Calculated properties

| compound | symmetry | case | theory | remark | calculated band gap Eg [eV] |
|---|---|---|---|---|---|
| Cd3Hg2ZnTe6 | Cm, No. 8 | -1.5% isotropic strain within the (001) plane | HSE06 | - | 0.98 |
| TaIr | Pmma | - | optB88-vdW | - | 0.00 |
| ordered Cs0.5Rb0.5CuF3 | I422, No. 97 | at p = 4 GPa | PBEsol+D3(BJ) | - | 0.00 |
| MnFe5Pd2 | Pmmm, No. 47 | -1% isotropic strain within the (001) plane | GGA-PBEsol | - | 0.00 |
| Pb3CdTe4 | R-3m, No. 166 | +1.2% isotropic strain within the (0001) plane | HSE12+SOC | - | 0.58 |
| ZnInGaSe3Te | P1, No. 1 | - | GGA-PBEsol | - | 1.01 |
| AuS2Cl | C222_1, No. 20 | -1% strain applied along the [100] axis | HSE06+D3 | doubtful: the k-points may have missed a band edge, or a crossing of bands | 1.77 |
| Sc6GeTe3Se2 | C2/m | on the lattice of Y6GeTe3Se2 | HSE06 | - | 0.00 |